First-principles data

When Al at the Σ7 (321)[-111] symmetric tilt grain boundary in fcc Rh (one solute atom per 0.81 nm²) is calculated with r²SCAN (remark: only its sign was checked against measurements; the host has moments that may be an artifact), the Rice-Wang embrittlement energy per solute atom, signed negative for embrittlers and positive for cohesion enhancers, solute at its lowest-energy site on either fracture surface is -0.28 eV and the solute-induced change in work of separation, with the solute at its most stable site on either fracture surface is -0.06 J m-2. We ran r²SCAN on interfacial Co in the Ru(0001)/N-TiN(111) coincidence interface (N-terminated TiN) (area per solute 1.01 nm², supercell with 16:13 surface cells, rotation angle 13.9°, in-plane strains in TiN of 0.3% and 0.3%) (remark: this method missed its lab check; an idealized interface, with no sites tried inside the TiN) and found that its Δ(2γ_int) per solute atom in the Rice-Wang model, solute on the Ru fracture surface (negative = embrittling) is 0.19 eV and its W_sep(segregated) − W_sep(clean), solute on the Ru free surface is 0.03 J m-2. When chlorine at the coincidence-lattice interface between Mo(110) and the N-terminated (000-1) face of wurtzite-structure AlN (area per solute 0.84 nm², supercell with 6:5 surface cells, rotation angle 19.5°, in-plane strains in AlN of 1.4% and -0.6%) is calculated with r²SCAN (remark: this method missed its lab check; an idealized interface, with no sites tried inside the AlN; includes a transfer of charge that parted faces wouldn't have), the Rice-Wang change in work of separation per solute atom, solute on the AlN fracture surface (negative if embrittling) is -1.68 eV and the ΔW_sep (solute on the AlN fracture surface) is -0.32 J m-2. We ran r²SCAN on the P-doped Σ17(410)[001] symmetric tilt grain boundary in fcc Cu (solute concentration at the boundary of 1 atom/0.79 nm²) (remark: only its sign was checked against measurements) and found that its Rice-Wang strengthening energy per solute atom (positive = strengthening, negative = embrittling), solute left at its as-cleaved site is -0.80 eV and its work of separation with solute minus that without, per area (solute not moved to another surface site after cleavage) is -0.16 J m-2.